When Sc2Hf5ZrN2 (space group Amm2, No. 38) is calculated with GGA-PBEsol, the V/N is 18 Å3/atom.